Computed values

MgKCsF₄ (space group No. 107); r²SCAN; mean Bader charge (Cs) 0.90 e; mean Bader charge (K) 0.89 e; mean Bader charge (Mg) 1.79 e; mean Bader charge (F) -0.90 e
CaRhO3 (space group P6322); r²SCAN; mean Bader charge (Ca) 1.63 e; mean Bader charge (Rh) 1.53 e; mean Bader charge (O) -1.05 e
Pb₃O₅ (space group No. 64); r²SCAN; mean Bader charge (Pb) 1.88 e; mean Bader charge (O) -1.13 e
Mg2Pd3Sn (space group Cmmm); r²SCAN; mean Bader charge (Mg) 1.60 e; mean Bader charge (Pd) -1.20 e; mean Bader charge (Sn) 0.41 e